Calculations on Mg2Zn3S5 [Imm2] with SevenNet-0+D3(BJ) (machine-learned potential) yield a formation energy of -1.11 eV atom⁻¹.
Calculations on Zr2MoGe6 [C222] with DFT (LDA) yield a formation energy of -0.49 eV atom⁻¹.
Calculations on Nb2SnSe6 [C2/m] with DFT (LDA) (remark: doubtful: it includes the strain energy of another functional's geometry) yield a formation energy of -0.64 eV atom⁻¹.
With rVV10, we obtain for SnTiMoS6 [P3m1] a formation energy of -0.82 eV atom⁻¹.
Calculations on InAlSe3 [Cmc2_1] with DFT (LDA) (remark: doubtful: it includes the strain energy of another functional's geometry) yield a formation energy of -0.65 eV atom⁻¹.
With AM05, we obtain for CaIn2Bi [P4/mmm] (remark: doubtful: it includes the strain energy of another functional's geometry) a formation energy of -0.40 eV atom⁻¹.
Calculations on CaB4O7 (calcium tetraborate) [Cmcm] with DFT (LDA) (remark: doubtful: it includes the strain energy of another functional's geometry) yield a formation energy of -2.93 eV atom⁻¹. Measurements on CaB4O7 (P21/c) find a formation enthalpy of -3360.3 kJ/mol (single crystal, 298 K).
With BLYP, we obtain for RuPt3Al4 [P4/mmm] (remark: doubtful: it includes the strain energy of another functional's geometry) a formation energy of -0.88 eV atom⁻¹.